With PET-OMat-S (machine-learned potential), we obtain for trigonal Pd2Cd5In (P3m1, No. 156) a bulk modulus of 74 GPa. With DFT-PBEsol, we obtain for monoclinic Hf2NiGe2 (C2/m, No. 12) a bulk modulus of 162 GPa. With DFT-HSE06, we obtain for SrPdAg (Imma) a bulk modulus of 61 GPa. With DFT-PBEsol, we obtain for Na2InGaSe4 (I-4) a bulk modulus of 26 GPa. Calculations on AcScTeO6 (P312) with DFT-PBEsol yield a bulk modulus of 125 GPa. With SevenNet-0 (machine-learned potential), we obtain for tetragonal Ir8Ni (I4/mmm, No. 139) a bulk modulus of 318 GPa. With PET-MAD-S 1.6 (machine-learned potential), we obtain for tetragonal CaMgAgInSe4 (I-4, No. 82) a bulk modulus of 43 GPa. With PET-OMat-S (machine-learned potential), we obtain for monoclinic Mg2Cr2O7 (C2/m, No. 12) a bulk modulus of 108 GPa. With PET-OMat-S (machine-learned potential), we obtain for tetragonal Ca2Pd3Al4Ge (P-4m2, No. 115) a bulk modulus of 77 GPa. Calculations on monoclinic ordered Sn0.6Ge0.4Se2 (C2/m, No. 12) with rVV10 yield a bulk modulus of 36 GPa. Calculations on HgZn2S3 (R3m) with SevenNet-0 (machine-learned potential) yield a bulk modulus of 59 GPa. With PET-MAD-S 1.6 (machine-learned potential), we obtain for orthorhombic FrLi2As (Pmmn, No. 59) a bulk modulus of 19 GPa. With DFT-PBEsol, we obtain for Po (Pm-3m) a bulk modulus of 53 GPa. With SevenNet-0 (machine-learned potential), we obtain for orthorhombic Rb2NiSb2 (Cmcm, No. 63) a bulk modulus of 21 GPa. Calculations on V2WPd12 (I4/m) with PET-OMat-S (machine-learned potential) yield a bulk modulus of 184 GPa. Calculations on orthorhombic SrCaCuN (Cmcm, No. 63) with DFT-PBEsol yield a bulk modulus of 49 GPa.